Simulation summary

HSE06+D3(BJ)//r2SCAN+rVV10 predicts that monolayer 1T-ZrS2 (remark: a thin slab's edges, which may be those of its other face) has a valence band maximum relative to the vacuum level of -7.11 eV and a conduction band minimum relative to the vacuum level of -5.08 eV.